Within rigid-ion Morse (force field), MgZn3O4 in P3m1 (-3.6% biaxial strain in the (11-20) plane, other dimensions held) is found to have an energy difference ΔE with respect to the unstrained lattice of 30.38 meV per atom and an avg. in-plane stress (+ = tension) of -12.37 GPa.
Within HSE06@PBE, ordered In0.5Al0.5N in Pmc21 (+1.6% (001) biaxial strain) is found to have a calculated E_g of 2.26 eV. In the lab, In0.5Al0.5N (alloy, wurtzite, P63mc) shows an optical gap of 2.56 eV (film, sputtered on sapphire, degenerate n-type 10^20-10^21 cm-3, Burstein-Moss shifted).